DFT results

| Crystal | Case | Functional | Remark | Result |
|---|---|---|---|---|
| pristine NiAl(110) | ordered monolayer of the sulfonic acid C6H6O3S (R-SO3H → RSO3* + ½ H2, R = phenyl), coverage 3.46 molecules nm⁻², 2 per surface cell | rev-vdW-DF2 | not checked against measurements | reaction energy per molecule (from the uncoated surface and the gas, negative if favourable) -2.03 eV; reaction energy per area (from the uncoated surface and the gas, negative if favourable) -7.0 eV/nm²; work function of the uncoated surface 4.91 eV |
| pristine RuAl(110) | ordered monolayer of the phosphonic acid C2H7O3P (R-PO(OH)2 → RPO3H* + ½ H2, R = ethyl), coverage 3.19 molecules nm⁻², 2 per surface cell | rev-vdW-DF2 | not checked against measurements; r2SCAN+rVV10's magnetism here may be an artefact | reaction energy per molecule (from the uncoated surface and the gas, negative if favourable) -2.09 eV; reaction energy per area (from the uncoated surface and the gas, negative if favourable) -6.7 eV/nm²; work function of the uncoated surface 4.94 eV |
| bare Ag(111) surface | ordered monolayer of the thiol C11H22S (R-SH → RS* + ½ H2, R = undec-10-enyl), coverage 3.97 molecules nm⁻², 2 per surface cell | r2SCAN+rVV10 on rev-vdW-DF2 geometries | not checked against measurements; without the metal adatoms that real thiolates bind | reaction energy per molecule (from the uncoated surface and the gas, negative if favourable) -1.69 eV |
| TiO2 (anatase, (101) surface, no adsorbates) | ordered monolayer of the carboxylic acid C12H24O3 (R-COOH → RCOO* + H*, R = 11-hydroxyundecyl, H* on a surface anion), coverage 2.58 molecules nm⁻², 1 per surface cell | BEEF-vdW on rev-vdW-DF2 geometries | not checked against measurements | reaction energy per molecule (from the uncoated surface and the gas, negative if favourable) -1.70 eV |
| bare Al(111) surface | ordered monolayer of the phosphonic acid C12H27O3P (R-PO(OH)2 → RPO3* + H2, R = dodecyl), coverage 4.84 molecules nm⁻², 1 per surface cell | rev-vdW-DF2 | not checked against measurements; a thicker slab binds a little more weakly; the molecules pull a cation off the surface, and may etch it | reaction energy per molecule (from the uncoated surface and the gas, negative if favourable) -4.81 eV; reaction energy per area (from the uncoated surface and the gas, negative if favourable) -23.3 eV/nm² |
| uncoated rutile-phase SnO2(110) | ordered monolayer of the carboxylic acid C19H38O2 (R-COOH → RCOO* + H*, R = octadecyl, H* on a surface anion), coverage 4.66 molecules nm⁻², 2 per surface cell | optB88-vdW on rev-vdW-DF2 geometries | not checked against measurements; sensitive to the slab's thickness; not every molecule is bonded to the surface; protons moved, so the layer isn't quite the equation's product | reaction energy per molecule (from the uncoated surface and the gas, negative if favourable) -4.03 eV |
| (0001) face of 4H-SiC fully covered with OH, one on each surface Si atom | ordered monolayer of the aminosilane C10H17NSi (O-H* + R-SiMe2(NMe2) → O-SiMe2R* + HNMe2, R = phenyl), coverage 2.44 molecules nm⁻², 1 per surface cell | rev-vdW-DF2 | not checked against measurements; on the hexagonally stacked one of this polytype's two terraces | reaction energy per molecule (from the uncoated surface and the gas, negative if favourable) -0.02 eV; reaction energy per area (from the uncoated surface and the gas, negative if favourable) 0.0 eV/nm² |
| bare Rh(111) surface | ordered monolayer of the amine C4H11N (R-NH2 → RNH2*, R = butyl), coverage 5.36 molecules nm⁻², 1 per surface cell | rev-vdW-DF2 | not checked against measurements | reaction energy per molecule (from the uncoated surface and the gas, negative if favourable) -1.21 eV; reaction energy per area (from the uncoated surface and the gas, negative if favourable) -6.5 eV/nm²; work function of the uncoated surface 5.46 eV |
| bare Cu(100) surface | ordered monolayer of the phosphonic acid C11H23O3P (R-PO(OH)2 → RPO3H* + ½ H2, R = undec-10-enyl), coverage 5.26 molecules nm⁻², 2 per surface cell | r2SCAN+rVV10 on rev-vdW-DF2 geometries | not checked against measurements; a proton has passed between the heads, so the equation gives their average form | reaction energy per molecule (from the uncoated surface and the gas, negative if favourable) -2.80 eV |
| pristine ZrN(100) | ordered monolayer of the phosphonic acid C8H19O3P (R-PO(OH)2 → RPO3H* + ½ H2, R = octyl), coverage 4.77 molecules nm⁻², 1 per surface cell | r2SCAN+rVV10 on rev-vdW-DF2 geometries | not checked against measurements | reaction energy per molecule (from the uncoated surface and the gas, negative if favourable) -4.78 eV; work function of the uncoated surface 2.28 eV |
| bare monoclinic ZrO2(-111) | ordered monolayer of the thiol C11H22S (R-SH → RS* + H*, R = undec-10-enyl, H* on a surface anion), 4.51 molecules per nm², 2 per cell | r2SCAN+rVV10 on rev-vdW-DF2 geometries | not checked against measurements; protons moved, so the layer isn't quite the equation's product | reaction energy per molecule (from the uncoated surface and the gas, negative if favourable) -2.04 eV |
| hydroxylated wurtzite ZnO(0001), with 5.6 bridging OH per nm² | ordered monolayer of the aminosilane C14H16F17NSi (O-H* + R-SiMe2(NMe2) → O-SiMe2R* + HNMe2, R = 1H,1H,2H,2H-perfluorodecyl), coverage 2.77 molecules nm⁻², 1 per surface cell | optB88-vdW on rev-vdW-DF2 geometries | not checked against measurements; the polar slab has an unscreened field | reaction energy per molecule (from the uncoated surface and the gas, negative if favourable) -2.08 eV |
| bare Ta(110) surface | ordered monolayer of the phosphonic acid C12H24F3O3P (R-PO(OH)2 → RPO3H* + ½ H2, R = 12,12,12-trifluorododecyl), coverage 4.35 molecules nm⁻², 1 per surface cell | rev-vdW-DF2 | not checked against measurements | reaction energy per molecule (from the uncoated surface and the gas, negative if favourable) -4.00 eV; reaction energy per area (from the uncoated surface and the gas, negative if favourable) -17.4 eV/nm²; work function of the uncoated surface 4.98 eV |
| bare Ni(111) surface | ordered monolayer of the alkyne C20H38 (R-C≡CH → RCC* + ½ H2, R = octadecyl), coverage 5.5 molecules nm⁻², 2 per surface cell | optB88-vdW on rev-vdW-DF2 geometries | not checked against measurements | reaction energy per molecule (from the uncoated surface and the gas, negative if favourable) -3.77 eV |
| bare AlN(10-10) | ordered monolayer of the sulfonic acid C4H10O3S (R-SO3H → RSO3* + H*, R = butyl, H* on a surface anion), 2.59 molecules per nm², 2 per cell | optB88-vdW on rev-vdW-DF2 geometries | not checked against measurements | reaction energy per molecule (from the uncoated surface and the gas, negative if favourable) -5.45 eV |
| bare GaN(10-10) | ordered monolayer of the thiol C10H5F17S (R-SH → RS* + H*, R = 1H,1H,2H,2H-perfluorodecyl, H* on a surface anion), 3.04 molecules per nm², 1 per cell | optB88-vdW on rev-vdW-DF2 geometries | not checked against measurements | reaction energy per molecule (from the uncoated surface and the gas, negative if favourable) -3.94 eV |
| bare CoSi2(111), ending in a Si-Co-Si trilayer | ordered monolayer of the amine C18H39N (R-NH2 → RNH2*, R = octadecyl), 4.1 molecules per nm², 2 per cell | optB88-vdW on rev-vdW-DF2 geometries | not checked against measurements; not every molecule is bonded to the surface | reaction energy per molecule (from the uncoated surface and the gas, negative if favourable) -2.74 eV |
| bare β-Ga2O3(010) | ordered monolayer of the thiol C18H38S (R-SH → RS* + H*, R = octadecyl, H* on a surface anion), 4.37 molecules per nm², 3 per cell | BEEF-vdW on rev-vdW-DF2 geometries | not checked against measurements; the uncoated surface has a lower, rebuilt form | reaction energy per molecule (from the uncoated surface and the gas, negative if favourable) -2.79 eV |
| bare Re(0001) | ordered monolayer of the thiol C6H6S (R-SH → RS* + ½ H2, R = phenyl), 5.08 molecules per nm², 2 per cell | r2SCAN+rVV10 on rev-vdW-DF2 geometries | not checked against measurements | reaction energy per molecule (from the uncoated surface and the gas, negative if favourable) -2.40 eV; work function of the uncoated surface 5.17 eV |
| pristine RuO2(110) | ordered monolayer of the sulfonic acid C6H6O3S (R-SO3H → RSO3* + H*, R = phenyl, H* on a surface anion), coverage 5.1 molecules nm⁻², 2 per surface cell | BEEF-vdW on rev-vdW-DF2 geometries | not checked against measurements; r2SCAN+rVV10's magnetism here may be an artefact; not every molecule is bonded to the surface; without spin, though the layer may be magnetic | reaction energy per molecule (from the uncoated surface and the gas, negative if favourable) -1.46 eV |